{"formula": "TiMnTe4", "sg": "C2/m, no. 12", "xc": "hybrid DFT (HSE06)", "N(E) within ~0.2 eV of E_F [states/eV per atom]": 0.300, "spin polarization near the Fermi level [%]": 54.60, "maximum spin magnetic moment on a single atom [μB]": 4.005}
{"formula": "Ni3In", "sg": "P6_3/mmc, no. 194", "case": "at 16 GPa", "xc": "DFT-PBEsol", "N(E) within ~0.2 eV of E_F [states/eV per atom]": 1.127, "spin polarization near the Fermi level [%]": -30.27, "maximum spin magnetic moment on a single atom [μB]": 0.141}